DFT results

Ca2 O6 Pd1 Zr1 (P2_1/m, No. 11); r²SCAN; V/N 11.7 Å^3/atom
C1 Y5 (C2/m, No. 12); r²SCAN; V/N 29.2 Å^3/atom
PtZrIrS5 (P2/m), no spin; r²SCAN+rVV10; V/N 19.5 Å^3/atom
Ge1 Ni2 S4 (Fd-3m, No. 227); r²SCAN+rVV10; V/N 16.9 Å^3/atom